Calculated properties

a free-standing (001) film of 2 cation layers cut from tetragonal (P42/nmc) HfO2, indexed on a 3.6 × 3.6 × 5.2 Å cell, with 2 H2O taken up on each face per 25 Å² cell by r²SCAN+rVV10 (remark: not checked against measurements; it may have no barrier to the lower form; only metastable) → diagonal component of the surface stress tensor along the 5.04 Å cell edge (tension positive) -2.07 N/m, tension-positive surface stress at right angles to the cell's 5.04 Å side -0.73 N/m, shear surface stress along the 5.04 Å cell edge (absolute value) 0.94 N/m